DFT results

With r2SCAN+rVV10, we obtain for Ti(NMe2)4 adsorbed on a free monolayer of MoS2, with one top S in 16 missing (coverage 0.72 per nm², intact) (remark: the gap nearly closes, so it's sensitive to the cell and method) a shortest nonbonded distance from adsorbate H to surface S of 2.79 Å and a largest change in Ti-N bond length on adsorption of 0.016 Å.